First-principles data

ilmenite-type MgGeO3 (R-3), (11-20) surface, 9.9 Å film / PBEsol / surface energy γ 1.52 J m⁻²
(100)-oriented orthorhombic InGaAlSb3 surface (Imm2), 8.9 Å thick layer / PBE (remark: doubtful: it includes the strain energy of another functional's geometry) / surface energy γ 0.41 J m⁻²
(10-10)-oriented hexagonal Re3Co surface (P6_3/mmc), 13.8 Å thick layer / r2SCAN+rVV10 / surface energy γ 3.87 J m⁻²
AuLiGa (F-43m), (110) surface, 19.1 Å film / r2SCAN / surface energy γ 0.67 J m⁻²
(001)-oriented Pt2Mo-type VNi2 surface, 7.5 Å thick layer / r2SCAN (remark: doubtful: it includes the strain energy of another functional's geometry) / surface energy γ 2.99 J m⁻²
RuCoNiAl6 (P3m1), (11-20) surface, 4.0 Å film / PBEsol / surface energy γ 1.65 J m⁻²
(110)-oriented tetragonal Fe2CoNi surface (P4/mmm), 8.1 Å thick layer / BLYP (remark: doubtful: it includes the strain energy of another functional's geometry) / surface energy γ 1.38 J m⁻²
orthorhombic hafnium germanate (HfGeO4) (Cmmm), (100) face, 16.5 Å thick layer / PW91 (remark: doubtful: it includes the strain energy of another functional's geometry) / surface energy γ 0.86 J m⁻²
(110)-oriented tetragonal ordered SrSe0.5S0.5 surface (P4/mmm), 6.2 Å thick layer / LDA (remark: doubtful: it includes the strain energy of another functional's geometry) / surface energy γ 0.54 J m⁻²
(001)-oriented bcc tantalum surface, 14.8 Å thick layer / PBEsol / surface energy γ 2.78 J m⁻² [lab value: Ta (Im-3m): mean surface energy = 2.5 J/m² (solid at melting point)]
YF3 (Pnma), (010) surface, 6.9 Å film / SevenNet-l3i5+D3(BJ) (machine-learned potential) / surface energy γ 0.66 J m⁻²
(001)-oriented beta-tin surface, 4.0 Å thick layer / PBE / surface energy γ 0.45 J m⁻² [lab value: Sn (I41/amd): mean surface energy = 0.68 J/m² (at the melting point)]
Au2O3 (Fdd2), (010) surface, 9.6 Å film / BLYP (remark: doubtful: it includes the strain energy of another functional's geometry) / surface energy γ 1.02 J m⁻²
(010)-oriented monoclinic PtPdGeSi surface (P2_1/m), 7.2 Å thick layer / PBEsol / surface energy γ 1.52 J m⁻²
Pb3S2Se (C2/m), (100) surface, 6.4 Å film / PBE / surface energy γ 0.46 J m⁻²
(001)-oriented B1 calcium selenide surface, 14.9 Å thick layer / RPBE (remark: doubtful: it includes the strain energy of another functional's geometry) / surface energy γ 0.32 J m⁻²